At the r²SCAN level, TiCu2Ga (Fm-3m) shows a lattice constant a of 5.963 angstrom.

According to r²SCAN, the (100) surface of Ir₂ErSi₂ (I4/mmm) (slab thickness = 4.0 Å) has a spin polarisation in the vicinity of the Fermi level of -50.37 % and a maximum atom-resolved spin moment of 2.841 μB.

At the N12-SX level, a 2D sheet of trigonal LaH<sub>2</sub>I (P-3m1, No. 164) (number of layers: 1) shows an E<sub>vac</sub> − E<sub>CBM</sub> of 3.2 eV.

According to r²SCAN, a neutral Si vacancy in HfSiC2 (Pmc21) (32-atom cell, from the pure elements) has an E<sub>f</sub> of 4.9 eV.

At the vdW-DF2 level, a (100)-oriented surface of orthorhombic CaMgCu (Pbcm, No. 57) (17.1 Å thick layer) (remark: doubtful: it includes the strain energy of another functional's geometry) shows a surface energy σ of 0.8 J/m^2.

According to vdW-DF3-opt2, a (010)-oriented surface of monoclinic PtAuAg<sub>2</sub> (C2/m, No. 12) (8.5 Å thick layer) has a workfunction of 5.0 eV.

According to HISS, a neutral Zr vacancy (14-fold site) in Zr3ZnN (Cmcm) (30-atom cell) has a density of states within about 0.4 eV of the Fermi energy of 0.498 states/eV per atom.

At the PBEsol level, tetragonal Mg<sub>4</sub>ScZn<sub>5</sub> (P4/mmm, No. 123) (remark: doubtful) shows a density of states within about 0.4 eV of the Fermi energy of 0.404 states/eV per atom.

According to PET-OMat-S (machine-learned potential), P incorporated on the Zn sublattice (PZn) in chalcopyrite zinc germanium diarsenide (sublattice concentration 1/16) has a substitution energy E<sub>sub</sub> of 2.3 eV.

According to PBEsol, P incorporated on the Si sublattice (PSi) (next to 3 C) in monoclinic Ge<sub>2</sub>SiC (Pm, No. 6) (sublattice concentration 1/6) has a density of states within about 0.4 eV of the Fermi energy of 0.152 states/eV per atom.

According to r²SCAN, tetragonal LaYAgZn (P4mm, No. 99) has a calculated band gap of 0.0 eV.

At the r²SCAN level, a neutral Ga vacancy in Y2ScGaN (P4/mmm) (30-atom cell, from the pure elements) shows an E<sub>f</sub> of 3.6 eV.

At the PBEsol level, a (10-10)-oriented surface of trigonal LaScPt<sub>2</sub>Ge<sub>2</sub> (P-3m1, No. 164) (11.3 Å thick layer) shows a workfunction of 4.7 eV.

According to PBEsol, the (11-20) surface of TaGe2 (P6222) (4.1 Å film) has a workfunction of 4.5 eV.

According to M06-SX, Cs2CuMnI6 (I4/mmm) has a calculated band gap of 0.6 eV.

According to optPBE-vdW, a (010)-oriented surface of orthorhombic ordered HgSe<sub>0.6</sub>Te<sub>0.4</sub> (Imm2, No. 44) (11.1 Å thick layer) has an ionization energy of 5.2 eV.

According to WC, tetragonal BeCdGe<sub>2</sub>As<sub>4</sub> (I-4, No. 82) (remark: doubtful: the gap is so narrow that the bands may be inverted) has a hole effective mass (harmonic mean over directions) of 0.070 m₀.

According to r²SCAN, tetragonal SrTe<sub>2</sub> (I4/mcm, No. 140) has a lattice constant a of 7.066 angstrom and a c of 8.468 angstrom.

According to r2SCAN+rVV10, a (001)-oriented surface of monoclinic VSi<sub>2</sub>O<sub>6</sub> (C2/c, No. 15) (7.5 Å thick layer) has a workfunction of 7.2 eV.

According to MACE-MPA-0 (machine-learned potential), a neutral Pd vacancy (VPd) in half-Heusler TiPdGe (48-atom cell, chemical potentials of the pure elements) has an E<sub>f</sub> of 1.6 eV.

At the HISS level, Sr substituting for Y (site 1 of 2) in Y6PAs5 (C2/m) (1 in 18) shows a density of states within about 0.4 eV of the Fermi energy of 0.107 states/eV per atom.

At the HSEsol level, monoclinic Bi<sub>2</sub>Sb<sub>4</sub>SeTe<sub>8</sub> (C2/m, No. 12) shows a calculated band gap of 0.4 eV.

According to AM05, orthorhombic WMoGe<sub>2</sub>Si<sub>2</sub> (Amm2, No. 38) has a density of states within about 0.4 eV of the Fermi energy of 0.184 states/eV per atom.

At the PBEsol level, BaMo6Te8 (R-3) (remark: doubtful: the average over energy may be far from the value at the Fermi level itself, and can even change the other way) shows a density of states within about 0.4 eV of the Fermi energy of 0.330 states/eV per atom.

At the r²SCAN level, orthorhombic Hf<sub>2</sub>TaZr<sub>3</sub>GaBi<sub>2</sub> (Amm2, No. 38) shows a mean interatomic distance between tantalum and its 12 nearest neighbouring atoms of 3.090 angstrom.

According to HSE06, Mg incorporated on the Si sublattice (MgSi) in beta-moly disilicide (sublattice concentration 1/18) (remark: doubtful: it includes the strain energy of another functional's geometry) has a substitution energy E<sub>sub</sub> of 1.1 eV.

According to HSE12s, tetragonal ScCu<sub>4</sub>ZnAl<sub>2</sub> (P4/mmm, No. 123) has a density of states within about 0.4 eV of the Fermi energy of 0.286 states/eV per atom.

According to LDA, S incorporated on the As sublattice (SAs) in tetragonal In<sub>2</sub>AlAs<sub>2</sub>Sb (I-4m2, No. 119) (sublattice concentration 1/10) (remark: doubtful: it includes the strain energy of another functional's geometry) has a substitution energy E<sub>sub</sub> of -0.4 eV.

According to r2SCAN+SOC, orthorhombic Sr<sub>3</sub>LiPd<sub>3</sub> (Cmcm, No. 63) (remark: doubtful: it includes the strain energy of another functional's geometry) has an E<sub>f</sub> of -0.5 eV atom⁻¹.

At the PBEsol level, Cd incorporated on the In sublattice (CdIn) in tetragonal InAsS<sub>4</sub> (I-4, No. 82) (sublattice concentration 1/5) (remark: doubtful: the moment doesn't fit the electron count, so bands are partly filled on this k-mesh) shows a net spin magnetization integrated over the cell of 0.525 μB and a maximum atom-resolved spin moment of 0.039 μB.

At the rMS-RPBEl level, monoclinic La<sub>8</sub>SbPTe<sub>6</sub> (C2/m, No. 12) shows a calculated band gap of 0.0 eV.

At the PET-OMat-S (machine-learned potential) level, a (010)-oriented surface of orthorhombic sodium nickel dioxide (NaNiO<sub>2</sub>) (Pmmn, No. 59) (4.5 Å thick layer) shows a surface energy σ of 0.3 J/m^2.